[Ba(C2O4)(OH)(H2O)6]⁻ in aqueous solution, dodecahedral, singlet, ligand bound by 1 carboxyl O; ligand, in any protonation state: oxalate by ωB97M-V/SMD//B3LYP-D4 with 12 explicit outer waters → total charge on the outer waters from IAO population analysis -0.26 e
[Fe(C9H6NO)(H2O)4]²⁺(aq), octahedral, sextet, ligand bound by 1 phenolic O and 1 ring N; ligand, in any protonation state: 8-hydroxyquinolinate by ωB97M-V/SMD//B3LYP-D4 with 12 explicit outer waters (remark: a ligand is largely a radical, so the oxidation state is only formal) → total charge on the outer waters from IAO population analysis 0.53 e
[Ru(H2PO4)2(OH)(H2O)3] in water, octahedral, doublet, ligand bound by 2 phosphoryl O, protonated at phosphoryl O ×4; ligand, in any protonation state: phosphate by ωB97M-V/SMD//B3LYP-D4 with 12 explicit outer waters → total charge on the outer waters from IAO population analysis 0.29 e
aqueous [Mn(SO4)2(H2O)4]²⁻ ion, octahedral, sextet, ligand bound by 2 sulfuryl O; ligand, in any protonation state: sulfate by ωB97M-V/SMD//B3LYP-D4 with 12 explicit outer waters → total charge on the outer waters from IAO population analysis -0.36 e
[Mg(HSO4)(H2O)5]⁺ dissolved in water, octahedral, singlet, ligand bound by 1 sulfuryl O, protonated at sulfuryl O; ligand, in any protonation state: sulfate by ωB97M-V/SMD//B3LYP-D4 with 12 explicit outer waters → total charge on the outer waters from IAO population analysis 0.47 e
[Cu(C7H6N2)(H2O)5]²⁺(aq), octahedral, doublet, ligand bound by 1 ring N, protonated at ring N; ligand, in any protonation state: benzimidazole by ωB97M-V/SMD//B3LYP-D4 with 12 explicit outer waters → total charge on the outer waters from IAO population analysis 0.48 e
aqueous [Co(C2H7NO)2(H2O)2]³⁺, octahedral, singlet, ligand bound by 2 alcohol OH and 2 amine N, protonated at coordinated alcohol O ×2; ligand, in any protonation state: ethanolamine by ωB97M-V/SMD//B3LYP-D4 with 12 explicit outer waters → total charge on the outer waters from IAO population analysis 0.71 e
aqueous [Ge(C2H3O2)2(OH)4]²⁻ ion, octahedral, singlet, ligand bound by 2 carboxyl O; ligand, in any protonation state: acetate by ωB97M-V/SMD//B3LYP-D4 with 12 explicit outer waters → total charge on the outer waters from IAO population analysis -0.70 e
aqueous [Ce(C3H2O4)2(H2O)4], square antiprismatic, singlet, ligand bound by 4 carboxyl O; ligand, in any protonation state: malonate by ωB97M-V/SMD//B3LYP-D4 with 12 explicit outer waters → total charge on the outer waters from IAO population analysis 0.22 e
aqueous [TiCl5(H2O)]²⁻ ion, spin-1/2 octahedral complex by ωB97M-V/SMD//B3LYP-D4 with 12 explicit outer waters → total charge on the outer waters from IAO population analysis -0.27 e
aqueous [Ag(C3H4N2)2]⁺, linear, singlet, ligand bound by 2 ring N, protonated at ring N ×2; ligand, in any protonation state: imidazole by ωB97M-V/SMD//B3LYP-D4 with 12 explicit outer waters → total charge on the outer waters from IAO population analysis 0.13 e
aqueous [MoO2(C6H4O2)(C6H5O2)(H2O)]⁻, octahedral, singlet, ligand bound by 3 phenolic O, protonated at phenolic O; ligand, in any protonation state: catecholate by ωB97M-V/SMD//B3LYP-D4 with 12 explicit outer waters → total charge on the outer waters from IAO population analysis -0.17 e
[WF(OH)4(H2O)]⁻ in aqueous solution, octahedral structure, 2S + 1 = 3 by ωB97M-V/SMD//B3LYP-D4 with 12 explicit outer waters → total charge on the outer waters from IAO population analysis -0.27 e
[ReO3(C3H3O4)(H2O)2] in water, octahedral, singlet, ligand bound by 1 carboxyl O, protonated at carboxyl O; ligand, in any protonation state: malonate by ωB97M-V/SMD//B3LYP-D4 with 12 explicit outer waters (remark: a species may have a lower form) → total charge on the outer waters from IAO population analysis 0.13 e
[Ge(C3H2O4)2(OH)(H2O)]⁻ in aqueous solution, octahedral, singlet, ligand bound by 4 carboxyl O; ligand, in any protonation state: malonate by ωB97M-V/SMD//B3LYP-D4 with 12 explicit outer waters → total charge on the outer waters from IAO population analysis -0.19 e